We ran DFT (LDA) on a nanosheet of ordered TiS0.5Se1.5 (uniaxial strain of +0.75% in the sheet plane, transverse to the shortest primitive vector) and found that its work function is 5.61 eV.
We ran DFT (LDA) on a sheet of GeSc2Te4 (-2.4% biaxial strain in its plane) (remark: doubtful) and found that its work function is 5.14 eV.
When a nanosheet of WMo2ReS8 is calculated with DFT (PBE), the work function is 4.31 eV.
We ran rev-vdW-DF2 on a nanosheet of TaSnSe4 and found that its work function is 5.51 eV.
When a nanosheet of MoReS2Se2 (+1.6% in-plane biaxial strain) is calculated with DFT (PBEsol), the work function is 4.34 eV.
When a nanosheet of WZrS4 is calculated with DFT (PBE), the work function is 6.06 eV.
When a nanosheet of TaMoS2Se2 (+1% in-plane biaxial strain) is calculated with DFT (r2SCAN), the work function is 5.75 eV.
When a nanosheet of Sn2TeSSe2 (+1.5% in-plane biaxial strain) is calculated with PW91 (remark: doubtful), the work function is 5.29 eV.